Simulation summary

## Se-substituted 4H-SiC (P63mc, dopant concentration 7.6×10²⁰ cm⁻³, 1.56% of Si positions), periodic array of neutral dopants, site beside 4 C (quasi-cubic), at the undoped r2SCAN lattice, a competing form, moved to the site beside 4 C (hexagonal), site symmetry 3m
DFT-r2SCAN results
remark: not checked against measurements
energy relative to the preferred form with site symmetry 3m: 0.23 eV
mean nearest-neighbor distance of Se: 2.115 Å
shortest nearest-neighbor distance of Se: 2.100 Å
longest nearest-neighbor distance of Se: 2.159 Å
displacement of Se from the lattice site: 0.02 Å